Simulation summary

Within DFT-r2SCAN, an ultrathin sheet of Fe3NiS4 (remark: doubtful: it includes the strain energy of another functional's geometry) is found to have an energy of mixing from FeS and NiS as such sheets of -27.72 meV/atom.